Computed values

L12 Fe₃Pd | GGA-PBEsol | DOS within ~0.2 eV of EF: 1.149 states/eV per atom | mean carrier speed at the Fermi energy: 3.049 10⁵ m/s | spin polarisation in the vicinity of the Fermi level: -72.21 % | maximum atom-resolved spin moment: 2.777 Bohr magnetons
In3AlN4 (P3m1), neutral In vacancy (site 3 of 3), 32-atom cell | r2SCANh | theoretical widest band gap in the vicinity of the Fermi level: 0.975 eV | theoretical E_gap (HOMO-LUMO): 0.975 eV | total spin moment ms of the cell: 3 Bohr magnetons | maximum atom-resolved spin moment: 0.680 Bohr magnetons
ordered Sn₀.₃₇₅Si₀.₃₇₅Ge₀.₂₅ (Cm) | GGA-PBE | DOS within ~0.4 eV of EF: 0.179 states/eV per atom | ΔH_mix relative to Sn₃Ge₅ (Cm) and Sn₃Si₅ (Cm): 11.59 meV per atom
AlInNSb (112̄0) (R3m), 3.9 Å film | GGA-PBE | VBM depth below vacuum: 5.17 eV
ordered BaSn₂.₅Ge₀.₅ (Amm2) | GGA-PBE | DOS within ~0.4 eV of EF: 0.422 states/eV per atom
O₈SiZr₃ (P4̄3m), neutral vacant oxygen site (4-fold site), 48-atom cell | r²SCAN | mean radial displacement of the defect's first coordination shell (positive outward): -0.170 Å | largest host-atom relaxation distance: 0.170 Å
Co2PtNi3Si6 (Pm) | GGA-PBE | lattice constant a: 5.664 Å | unit cell dimension b: 3.303 Å | lattice parameter c: 7.792 Å
Ba-Mg-Zr-Co compound Ba₂Mg₃Zr₂Co₂ (P2/m) | GGA-PBEsol | DOS within ~0.4 eV of EF: 0.879 states/eV per atom
Hf2Ge (I4/mcm), neutral Ge vacancy, 24-atom cell | GGA-PBEsol | DOS within ~0.4 eV of EF: 0.570 states/eV per atom
PtSeS (P21/c) | GGA-PBEsol | cell volume per atom: 21.3 Å3/atom
Ga₄S₂SeTe, 2D sheet | MS2 (remark: doubtful: it includes the strain energy of another functional's geometry) | ΔE_mix vs. isostructural 2D Ga₂SeS and 2D Ga₂TeS: 0.995 meV per atom
zinc-blende boron phosphide, neutral vacant phosphorus site, 32-atom cell, B-rich | PBE+D3(BJ) (remark: doubtful: it includes the strain energy of another functional's geometry) | defect formation energy: 5.19 eV
Ni₃Sn₂Sb₂ (nickel tin antimonide) (C2/m) | LDA | theoretical band gap Eg: 0.00 eV
Fe-Co-Pd-Ni compound FeCoPdNi (Pmmm) | GGA-PBEsol | lattice constant a: 3.567 Å | unit cell dimension b: 3.584 Å | lattice parameter c: 3.690 Å
silica (P6₃22) | GGA-PBE | harmonic mean of the directional hole effective masses: 1.719 m_0
SnSiGe2 (R3m), (11-20) surface, 4.1 Å film, hydrogen-capped | GGA-PBEsol | VBM depth below vacuum: 4.95 eV
Fe₂Co₂₁B₆ (iron cobalt boride) (Fm3̄m), neutral vacant boron site, 29-atom cell | PW91 | DOS within ~0.4 eV of EF: 1.111 states/eV per atom | spin polarisation in the vicinity of the Fermi level: -54.32 % | total spin moment ms of the cell: 31.46 Bohr magnetons | maximum atom-resolved spin moment: 2.746 Bohr magnetons
TaNbO5 (P21/m), (010) surface, 3.8 Å film | GGA-PBEsol | electron affinity (EA): 4.04 eV
alpha-Zr (P63/mmc), (0001) surface, 7.7 Å film | RPBE | γ_surf: 1.51 J/m2 [observed: Zr (α (hcp), P63/mmc): mean surface energy 1.9 J/m²]
MnTi2SnO6 (R3), neutral Ti vacancy (3-fold site), 40-atom cell, from the pure elements | GGA-PBEsol (remark: doubtful) | defect formation energy: 5.15 eV
CsSbF6 (R-3), (11-20) surface, 8.2 Å film | GGA-PBE | electron affinity (EA): 4.38 eV
tantalum pentoxide (010) (Cmmm), 6.6 Å film | GGA-PBE | electron affinity (EA): 3.70 eV [observed: Ta2O5 (phase not stated): electron affinity 3.3 eV]
GeSeSnTe (112̄0) (R3m), 6.4 Å film | PET-OMAD-S (machine-learned potential) | γ_surf: 0.49 J/m2
CoNiSi₄ (cobalt nickel silicide) (I4₁/amd), (110) surface plane, 5.7 Å film | LDA | DOS within ~0.2 eV of EF: 0.557 states/eV per atom
CoZnO₂ (cobalt zinc oxide) (P4̄m2), neutral oxygen interstitial, 32-atom cell | GGA-PBEsol | largest host-atom relaxation distance: 0.217 Å
ordered In₀.₄Al₀.₆As (112̄0) (R3m), 8.3 Å film | GGA-PBE | VBM depth below vacuum: 5.07 eV
Mo (Im-3m) | LDA | DOS within ~0.2 eV of EF: 0.638 states/eV per atom | mean carrier speed at the Fermi energy: 7.856 10⁵ m/s
S₅SeSn₃ (P3m1), substitutional chlorine on the sulfur site (site 5 of 5), 1 in 20 | r2SCAN+rVV10 | theoretical widest band gap in the vicinity of the Fermi level: 0.805 eV | theoretical E_gap (HOMO-LUMO): 0.000 eV
α-alane (aluminum hydride), (112̄0) surface plane, 8.8 Å film | GGA-PBE | VBM depth below vacuum: 6.53 eV
CsKBa4As2Br4 (Imm2) | GGA-PBE | theoretical density: 4.042 g/cm^3 | average nearest-neighbour interatomic distance: 3.361 Å | lattice constant a: 4.680 Å | unit cell dimension b: 25.70 Å | lattice parameter c: 8.134 Å | mean nearest-neighbour (NN) distance of cesium for a coordination number of 6: 3.579 Å
hexagonal diamond tin (P6₃/mmc) | PBE+SOC (remark: doubtful) | DOS within ~0.2 eV of EF: 0.046 states/eV per atom
boron nitride, 2D sheet | HSEsol | theoretical band gap Eg: 5.76 eV